First-principles data

According to DFT (PBEsol), ordered In$_{0.4}$Al$_{0.6}$Sb (#44) has an effective mass of electrons of 0.05 m0.
According to hybrid DFT (HSE06), GdGeO (#12) (remark: doubtful) has an effective mass of electrons of 0.64 m0.
At the WC level, CInMoTa (#164) shows a density of states within about 0.2 eV of the Fermi energy of 0.534 states/eV per atom.
According to rev-vdW-DF2, 4H-SnS2 (P63mc) (-3.6% uniaxial strain along [11-20]) has a ΔE vs. the undeformed cell of 11.55 meV atom⁻¹ and an axial stress under uniaxial loading (tensile positive) of -4.509 GPa.